First-principles data

orthorhombic YF$_3$, point defect Si$_\text{F}$, Wyckoff 4c, local environment 3 × Y and 8 × F, avg. neighbor distance 2.63 Å; HSE (remark: this charge state isn't settled); distance between Si and its nearest neighbor F in the +5 charge state 1.67 Å; off-center displacement of Si (charge state +5) 1.84 Å; distance between Si and its nearest neighbor F in the +3 charge state 1.74 Å; off-center displacement of Si (charge state +3) 1.50 Å; distance between Si and its nearest neighbor F in the +1 charge state 1.83 Å; off-center displacement of Si (charge state +1) 0.86 Å
adsorbed NH$_3$ on Rh(111) with preadsorbed F at 11.9 atoms/nm², supercell area of 1.01 nm²; rev-vdW-DF2 (remark: this method missed its lab check on clean surfaces); adsorption energy (negative values indicate binding) -2.35 eV; change in adsorption energy relative to the clean surface (positive = weaker binding) -1.22 eV
α-quartz GeO2 (space group P3121), F on O's site next to F on O's site, charge +1, spin 1/2, about C1 symmetry, nucleus: Ge with 3 O at 1.73 to 2.08 Å, part of the defect and with the most spin; PBEsol on HSE06 geometries (remark: this charge is never the stable one); nuclear quadrupole coupling constant C$_Q$ of ⁷³Ge -75.0 MHz; integrated spin magnetization in the atom's Voronoi volume 0.457 electrons
non-crystalline In–Ga–Zn oxide with [In]:[Ga]:[Zn] = 2:3:1, Ga atom (bonded to 4 O; 3.96 Å from the defect) at interstitial H (charge -1; as a hydroxyl; nearest metals Ga at 2.4 Å, Ga at 2.5 Å, In at 2.6 Å, Ga at 2.7 Å and In at 2.9 Å); LAK on r2SCAN geometries (remark: such values missed their lab check; a learned potential made the glass; it may ionize in a larger cell; metals trap two of the electrons, and in HSE06 such forms are almost never as stable as charge +1); ⁷¹Ga quadrupole coupling C_Q (eQV_zz/h) 13.9 MHz
an O vacancy with added F near the interface of amorphous SiO2 on amorphous InGaZnO4, 6.4 Å into the amorphous InGaZnO4 from interface 1; r²SCAN (remark: one site in one model; a nearby site is lower; a lower state of another sort isn't counted; a lower structure may be missing; not checked against measurements); energy to release F to an interstitial site 5.1 Å into amorphous InGaZnO$_4$, Fermi level at the VBM of amorphous InGaZnO$_4$ 2.08 eV
bare Co(0001), surface Co atom (bonded to H and 9 Co; level with the adsorbate-free surface's top heavy atom; one of 4 alike) beside reacted H2Se (split into Se (on Co) and 2 × H (on Co)), coverage 1.19 per nm²; PBEsol ΔSCF on r2SCAN+rVV10 geometries (remark: its lab check passed, but had no case like this; its calibration, in a metal, may not carry over; other products may be lower; about the mean of a spin-split line); Co 2p3/2 core-level binding energy relative to E$_F$ (calibrated against one experimental peak) 778.20 eV
6-layer stack of BN in Ab Ca Ab Bc Ca Ab stacking, anion positions in capital letters, lowest atomic plane first; r2SCAN+rVV10; unit-cell parameter frozen at the single-layer value 2.498 Å; Δφ (electrostatic potential in vacuum, above minus below) 374.2 mV; out-of-plane polarization P_2D (positive upward) 3.313 pC/m
GaN(0001) with Cl at three quarters of a monolayer relative to the top Ga layer, reaction Ga* + Cl* + CH3COOH(g) → Ga(CH3COO)* + HCl(g) at a top Ga atom (originally bonded to 3 N and 2 Cl), 1.05 nm² supercell; rev-vdW-DF2//r2SCAN+rVV10 (remark: not checked against measurements; the polar slab has an unscreened field); reaction energy for uptake of the ligand -0.63 eV
luzonite-type Ga$_3$AlAs$_4$, point defect P$_\text{Ga}$, chemically ordered alloy; r²SCAN; Bader charge of the P atom in charge state +2 -0.11 e; Bader charge of the P atom in charge state +1 -0.02 e; Bader charge of the P atom in charge state 0 0.05 e; Bader charge of the P atom in charge state -1 -0.24 e
amorphous Ga-Zn oxide (Ga:Zn = 1:5), O atom (of a hydroxyl; neighbours Zn at 1.98 Å (which has 4 O), Zn at 2.02 Å (4 O), Zn at 2.03 Å (4 O); H at 1.008 Å; 1.01 Å from the defect) at interstitial H (charge +1; as a hydroxyl; nearest metals Zn at 2.4 Å, Zn at 2.5 Å, Zn at 2.5 Å, Zn at 2.6 Å and Zn at 2.6 Å); r2SCAN ΔSCF (remark: a learned potential made the glass; without the cell's charged background, about 0.2 eV higher per unit of positive charge); O 1s XPS binding energy shift vs. the mean over O atoms in the defect-free film 1.11 eV
clean rutile SnO$_2$ (110) surface, ordered monolayer of the sulfonic acid C8H18O3S (R-SO3H → RSO3* + H*, R = octyl, H* on a surface anion), 3.11 molecules/nm², 2 per cell; rev-vdW-DF2 (remark: this kind of calculation missed its lab check; sensitive to the slab's thickness); adlayer thickness from the outermost atom of the uncoated surface to that of the adsorbates, disregarding hydrogen 7.4 Å
an extra Ge atom in silicon-rich hydrogenated amorphous silicon nitride (SiN:H) with 13% H, charge +1, Fermi level at mid-gap, mean over cells' lowest sites; r2SCAN+rVV10 on r2SCAN geometries (remark: not checked against measurements; the glass is a bond-switching model; an electronic state is unsure); E$_{sol}$ (ref. bulk Ge) 2.15 eV; dissolution energy with respect to a free Ge atom -1.91 eV
α-Ge, P$_\text{Ge}$–Sn$_\text{Ge}$ complex, experimental lattice constants, q = +1, C_3v point group; HSE; mean P–Ge distance over 3 neighbors of the defect P atom in a 64-site cell with one k-point 2.404 Å
α-Al2O3 (space group R-3c), La on Al's site next to Y on Al's site, charge +1, spin 1/2, about C1 symmetry, nucleus: O with 4 Al at 1.82 to 1.98 Å, 2.76 Å from the atom with the most spin; DD-PBE0 on HSE06 geometries; isotropic part of the ¹⁷O hyperfine tensor -3.56 MHz; anisotropic part b of the ¹⁷O hyperfine interaction (A∥ = a$_{iso}$ + 2b) -3.46 MHz; ¹⁷O quadrupole coupling constant 2.34 MHz; integrated spin magnetization in the atom's Voronoi volume 0.018 electrons
rock-salt AlN co-doped with 8.33 at.% In and 8.33 at.% Lu (cation basis), unstressed, disorder represented by a single Al$_{40}$In$_4$Lu$_4$N$_{48}$ quasirandom cell; HSE06 on r2SCAN+rVV10 geometries (remark: not checked against measurements); highest occupied level relative to that of the wurtzite phase, aligned at the anions 0.81 eV; shift of the conduction band minimum from its wurtzite-phase value, referenced to the anions 0.77 eV
cubic Sc2O3 (space group Ia-3), Ta on Sc's site, on the 24d site with 6 O neighbours at a mean 2.12 Å; DD-RSH-CAM; emission linewidth at 300 K for hole capture by the +1 charge state 0.77 eV
Ruddlesden-Popper Ba5Sn4O13, stress-free, space group I4/mmm, the ideal Ruddlesden-Popper cell's axes a ≤ b; LDA (remark: not checked against measurements); average bond angle at the anions bridging octahedra 179.3 deg
amorphous In-Ga oxide (In:Ga = 2:1), O atom (bonded to 2 In and 2 Ga; to 2 In and 1 Ga without the defect; 3.68 Å from the defect) at interstitial H (charge -1; as H on metal; nearest metals In at 1.8 Å, In at 2.0 Å, Ga at 2.4 Å, Ga at 3.3 Å and Ga at 3.6 Å); r²SCAN (remark: such values missed their lab check; a learned potential made the glass; usually not the lowest form at this charge); ¹⁷O QCC (C_Q) 2.01 MHz; EFG asymmetry parameter η 0.13
pristine β-Si$_3$N$_4$(0001), F atom (in CHF; bonded to C) of reacted CHF3 (split into CHF (on N) and 2 × F (on Si)), adsorption density 0.67 nm⁻²; r2SCAN ΔSCF on r2SCAN+rVV10 geometries (remark: its lab check passed, but had no case like this; the surface is metastable, as it has a lower form; other products may be lower; less sure, as electrons probably drifted into a level that the hole pulls down); binding energy E$_b$ of the fluorine 1s level with respect to the vacuum level of the surface without adsorbates (calibrated to one measured line) 693.84 eV
a regular Si-Si bond near the interface of SiO2 on Si(001) (model 2), 1.9 Å into the Si from interface 1, total charge 0, reaction: Si-Si + HF → Si-F + H-Si; HISS (remark: one path at one site in one model; an end point may not be fully relaxed; the path dips below its start; the reactants have a lower arrangement; not checked against measurements); energy change from the isolated neutral site and gaseous HF to the initial state 0.07 eV
a-In-Ga-O (cation ratio In:Ga = 1:1), In atom (neighbours O at 2.05, 2.10, 2.14 and 2.35 Å; H at 1.80 Å; nearest metal Ga at 3.15 Å; 1.8 Å from the defect) at interstitial H (charge -1; as H on metal; nearest metals In at 1.8 Å, In at 2.0 Å, Ga at 3.1 Å, Ga at 3.5 Å and Ga at 3.7 Å); r2SCAN ΔSCF (remark: not checked against measurements; a learned potential made the glass; usually not the lowest form at this charge; without the cell's charged background, about 0.2 eV higher per unit of positive charge); In 3d XPS binding energy shift vs. the mean over In atoms in the defect-free film 0.01 eV
cation–anion codoped Pca2₁ ZrO$_2$ (Nb on 6.25% of cation sites, N on 3.12% of anion sites), stress-free, single Zr$_{30}$Nb$_2$O$_{62}$N$_2$ special quasirandom structure, collective polarization reversal through the Pbcm intermediate with oxygen crossing the cation planes; HSE06 on r2SCAN+rVV10 geometries; calculated electronic band gap (at the transition state) 4.6 eV
a-Ga-Zn-O (cation ratio Ga:Zn = 5:1), Ga atom (bonded to 5 O; 2.03 Å from the defect) at an O vacancy holding one H (charge +1; as H on metal; the missing O was bonded to 3 Ga; nearest metals Ga at 1.8 Å, Ga at 1.8 Å, Ga at 2.0 Å, Zn at 2.9 Å and Ga at 3.0 Å); LAK on r2SCAN geometries (remark: such values missed their lab check; a learned potential made the glass); ⁷¹Ga quadrupole coupling C_Q (eQV_zz/h) -15.2 MHz
atomic H on the (111) facet of Al$_3$Sc with mixed Al/Sc termination in the presence of 3.0 Cp ligands per square nanometre, supercell area of 2.03 nm²; rev-vdW-DF2 (remark: the surface itself rearranges; may include a further rebuilding of the surface); total net Bader charge summed over the adsorbate atoms -0.85 e; change in work function due to adsorption 0.00 eV; maximum harmonic vibrational wavenumber of the adsorbate 1070 cm⁻¹
zincblende InP, indium-vacancy-assisted migration of indium-site iron, path: the lowest for long-range travel, charge -3; HSE (remark: a rival form or path lies close; the same calculation in r2SCAN missed its lab check); minimum eigenvalue of ΔP$_{ij}$ = P$_{ij}$(saddle) − ⟨P$_{ij}$(ground state)⟩, averaged over orientations, P being the elastic dipole tensor (positive for expansion) -4.8 eV; middle principal value of the elastic dipole difference between the transition state and the orientational average of the ground state, positive for expansion -2.2 eV; ΔP$_{max}$, largest principal elastic dipole of the transition state after subtracting the orientation-averaged ground-state dipole (positive for dilatation of the crystal) 3.0 eV
HfSiO$_4$ (space group I4$_1$/amd), point defect Fe$_\text{Hf}$, charge -2, spin 2, about D2d symmetry, nucleus: O with 1 Si at 1.63 Å and 2 Hf at 2.08 to 2.32 Å, 4.56 Å from the atom with the most spin, mean of 4 alike; DD-PBE0 on HSE06 geometries; isotropic part of the ¹⁷O hyperfine tensor -0.43 MHz; anisotropic part b of the ¹⁷O hyperfine interaction (A∥ = a$_{iso}$ + 2b) -0.16 MHz; ¹⁷O quadrupole coupling constant -2.85 MHz; integrated spin magnetization in the atom's Voronoi volume 0.001 electrons
aqueous cleavage of the Si-O bond of Si(OH)3-OH by OH⁻ with N(CH3)4⁺, associative route in 1 M pre-associated etchant with 3 extra explicit solvent waters; LC-ωPBE-D3(BJ)/SMD//B3LYP-D4 (remark: this method missed its lab check); largest free energy barrier at 25 °C measured from the reactants or any preceding minimum 53.1 kJ mol⁻¹; log10 of the Eyring rate constant per bond (s⁻¹) at 25 °C and 1 M preassociated etchant 3.5
HfSi$_2$ (space group Cmcm), free-standing 2.43 nm thick (010) film, 16-atomic-layer slab, Si-terminated on both sides, unrelaxed spacing of 2.10 Å to the subsurface Hf layer; r²SCAN (remark: not checked against measurements); energy per atom relative to the bulk crystal at 0 K (excess atoms referenced to diamond-structure Si) 0.163 eV/atom; excess energy per unit nominal surface area at 0 K with diamond-structure silicon as the reference for surplus atoms 1.96 J/m²
aminated monoclinic HfO2(001), with 3.8 bridging NH2 and 3.8 bridging OH per nm², then modified (added HCl: 0.9 per nm²), recoil ejection of Cl from the surface, single trajectory, Cl bonded to 1 surface Hf atom and 0.25 Å lower than the highest atom, given 6.103 eV of kinetic energy along the outward normal, 1.06 nm² supercell, T = 0 K; r2SCAN molecular dynamics; highest force resisting the escape of Cl from the surface 1.35 eV/Å; height gained by the chlorine atom at the force maximum 0.75 Å; polar emission angle as the Cl comes clear of the surface 5 deg; kinetic energy of Cl parallel to the surface at the moment of escape 0.03 eV; E$_k$(slab) when the Cl gets clear of the surface 0.16 eV; Δr$_{max}$ of the slab atoms as the ejected Cl comes clear 0.28 Å
gas-phase reaction MoO2Br2 + SiCl(OSiH3)3 → MoO2BrCl + SiBr(OSiH3)3, second reactant: a molecular model of a chloride; surface modeled: silica; ωB97X-D3(BJ); ΔS$_r$(T = 298 K, P = 1 bar) 2.4 J/(mol K)
initially bare Si(111), with adatoms and rest atoms (2×2), after adsorbing 2.6 Cl per nm², 1.53 nm² cell; r2SCAN+rVV10 (remark: a rebuilt layer, which a real surface needn't reach); number of cleaved back bonds in the supercell 6
a-In-Zn-O (cation ratio In:Zn = 2:1), In atom (neighbours O at 2.13, 2.15, 2.19 and 2.20 Å; H at 1.74 Å; nearest metal Zn at 3.15 Å; 1.74 Å from the defect) at an O vacancy holding two H (charge 0; as two H on metals; the missing O was bonded to 1 In and 2 Zn; nearest metals Zn at 2.0 Å, In at 2.1 Å, Zn at 2.3 Å, In at 3.4 Å and In at 3.4 Å); HSE06 on r2SCAN geometries (remark: such values missed their lab check, which had only other elements; a learned potential made the glass); ¹¹⁵In quadrupolar coupling constant C_Q -273 MHz; EFG asymmetry parameter η 0.38